DFT results

Formula & Symmetry & Case & Functional & Remark & Result \\
\hline
Ga2Al2AsSb3 & P3m1 & - & optPBE-vdW & - & electronic DOS in a window of about ±0.4 eV centered on the Fermi energy 0.049 states/eV per atom \\
trigonal CsNaHgF$_6$ & P312, trigonal & (11$\bar{2}$0) facet, film thickness 11.8 Å & HSE06 hybrid DFT & doubtful: the cells may differ in a second way, such as a distortion that only some of them made, so their differences needn't come from the stated change & computed E$_{gap}$ 0.30 eV \\
tetragonal Pd$_7$GaAs$_2$ & I4/mmm, tetragonal & - & r2SCAN+SOC & - & electronic DOS in a window of about ±0.2 eV centered on the Fermi energy 0.359 states/eV per atom \\
monoclinic Zr$_3$InC & C2/m, monoclinic & - & HSE06 hybrid DFT & - & computed E$_{gap}$ 0.00 eV \\
MgZr2ScRu2 & I4mm & - & DFT (PBEsol) & - & mean atomic volume 18.3 Å³ per atom \\
Hg3S2Se & Cm & neutral Hg vacancy (next to 2 S and 2 Se), 36-atom cell, from the pure elements & r2SCAN meta-GGA & - & defect formation enthalpy ΔH$_f$ 2.36 eV \\
orthorhombic ZrAu$_3$ & Pmmn, orthorhombic & (100) facet, film thickness 7.2 Å & r2SCAN+SOC & - & electronic DOS in a window of about ±0.2 eV centered on the Fermi energy 0.793 states/eV per atom \\
monoclinic Mn$_2$Ti$_3$O$_8$ & C2/m, monoclinic & - & DFT (PBEsol) & not the ground state & highest spin magnetic moment among all atomic sites 3.966 μ_B \\
monoclinic TaSn$_3$S$_6$Se$_2$ & Pm, monoclinic & - & mTASK & - & optical reflectivity at a wavelength of 589 nm 17.66 %; index of refraction n for 589 nm light 2.077; extinction coefficient κ (λ = 589 nm) 0.788; index of refraction n for 193 nm light 2.711; extinction coefficient κ (λ = 193 nm) 1.347 \\
tetragonal CaZn$_2$Al$_2$ & I4/mmm, tetragonal & neutral Ca vacancy defect ($\mathrm{Vac_{Ca}}$), 25 atoms/cell & optB88-vdW & - & electronic DOS in a window of about ±0.4 eV centered on the Fermi energy 0.386 states/eV per atom \\
tetragonal V$_3$Rh$_2$Pt & P4/mmm, tetragonal & (110) facet, film thickness 3.8 Å & r2SCAN meta-GGA & - & mean nearest-neighbor separation 2.497 Å; film thickness (nucleus to nucleus) 1.862 Å; smallest interatomic separation 2.459 Å \\
tetragonal ordered Sr$_{2.5}$Ca$_{0.5}$Zn$_2$ & P4/mmm, tetragonal & (101) facet, film thickness 11.3 Å & BEEF-vdW & doubtful: it includes the strain energy of another functional's geometry & E$_{surf}$ 0.64 J/m2 \\
rhombohedral CoNi$_3$Cu$_3$ & R3m, rhombohedral & - & DFT (PBEsol) & - & electronic DOS in a window of about ±0.4 eV centered on the Fermi energy 0.980 states/eV per atom; spin polarization around the Fermi energy -54.21 %; highest spin magnetic moment among all atomic sites 1.637 μ_B \\
orthorhombic Y$_4$C$_5$ & Pbam, orthorhombic & Hf-for-Y substitution ($\mathrm{Hf_{Y}}$) (5-fold site), 1 out of 16 & rev-vdW-DF2 & doubtful: the cells may differ in a second way, such as a distortion that only some of them made, so their differences needn't come from the stated change & electronic DOS in a window of about ±0.4 eV centered on the Fermi energy 0.309 states/eV per atom \\
SrTe & P63/mmc & - & r2SCAN meta-GGA & - & enthalpy of formation -1.98 eV atom⁻¹ \\
Ir3Co & Pmmm & neutral Ir vacancy (next to 4 Co and 8 Ir), 32-atom cell & r2SCAN meta-GGA & - & average outward displacement of the defect's nearest neighbors -0.034 Å; largest displacement magnitude among host-lattice atoms 0.060 Å \\
Lu2O3 & R-3c & S substituting for O, 1 in 18 & r2SCAN+D4 & - & energy of substitution 3.40 eV \\
CaRuO$_3$ & - & (001) thin film, t ≈ 8 Å, outermost O atoms replaced with Se & HSE03 & - & net spin moment 0.20 μB/atom \\
Ta6CN2 & P-3m1 & neutral Ta vacancy (site 2 of 3), 36-atom cell, from the pure elements & SCAN+rVV10 & doubtful: it includes the strain energy of another functional's geometry & defect formation enthalpy ΔH$_f$ 2.75 eV \\
tetragonal Mo$_5$Pt$_4$ & I4/mmm, tetragonal & - & HSE06 hybrid DFT & - & computed E$_{gap}$ 0.00 eV \\
LiCaCl3 & R3c & neutral Ca vacancy, 40-atom cell & DSH & - & computed largest energy gap near the Fermi level 6.846 eV; computed HOMO-LUMO energy gap ΔE$_{HL}$ 1.334 eV; total magnetization of the cell 2 μ_B; highest spin magnetic moment among all atomic sites 0.425 μ_B \\
orthorhombic LaNi$_2$SbN & Cmcm, orthorhombic & - & r2SCAN meta-GGA & - & enthalpy of formation -0.72 eV atom⁻¹ \\
tetragonal Cd$_4$SSe$_2$Te & I$\bar{4}$2m, tetragonal & (100) facet, film thickness 6.1 Å & HISS & - & computed direct gap E$_g$,dir 3.369 eV \\
tetragonal SrPtZn & P4/nmm, tetragonal & (100) facet, film thickness 10.8 Å & GAM & - & electronic DOS in a window of about ±0.2 eV centered on the Fermi energy 0.481 states/eV per atom \\